## MgSiO3 in P63/mmc, element: Si
GIPAW in r2SCAN-L, on the structure from r2SCAN results
mean shift of ²⁹Si: -108 ppm
largest span of ²⁹Si's shielding: 141 ppm